First-principles data

At the r²SCAN level, CaRu2GeN (Cmcm, No. 63) shows an absolute value of the nuclear quadrupole coupling constant of ruthenium of 96.5 MHz, a highest pure quadrupole resonance frequency of ruthenium of 25.9 MHz, a zz component of the Ge electric-field-gradient tensor in its principal axis system of -4.01 ×10²¹ V/m², an EFG asymmetry (Ge) of 0.76, an absolute value of the nuclear quadrupole coupling constant of germanium of 19.0 MHz and a highest pure quadrupole resonance frequency of germanium of 3.01 MHz.
According to r²SCAN, ZnBeSe2 (I-42d) has an absolute value of the nuclear quadrupole coupling constant of beryllium of 0.041 MHz, a highest pure quadrupole resonance frequency of beryllium of 0.021 MHz, a zz component of the Se electric-field-gradient tensor in its principal axis system of -1.38 ×10²¹ V/m² and an EFG asymmetry (Se) of 0.12.